First-principles data

LiLaMg2 in Fm-3m
functional: r²SCAN
E$_{form}$: -0.03 eV/atom